Pd2Ge in #139
functional: r²SCAN
phonon-limited in-plane resistivity ρab at 300 K: 8.819 μΩ-cm
ρph(300 K) along c: 5.126 μΩ-cm
electron-phonon coupling constant λ: 0.271
electronic mean free path at T = 300 K: 18.83 nm